{"formula": "ordered ZnS₀.₃₇₅Te₀.₆₂₅", "sg": "Pm", "case": "neutral missing Zn atom (site 8 of 8), 32-atom host supercell", "xc": "r2SCAN", "remark": "doubtful: the moment doesn't fit the electron count, so bands are partly filled on this k-mesh", "calculated widest gap near the Fermi level [eV]": 0.990, "calculated gap between filled and empty levels [eV]": 0.000}
{"formula": "Zn₇S₄Se₃", "sg": "R3", "xc": "DD-RSH-CAM", "calculated widest gap near the Fermi level [eV]": 3.409, "calculated gap between filled and empty levels [eV]": 3.409}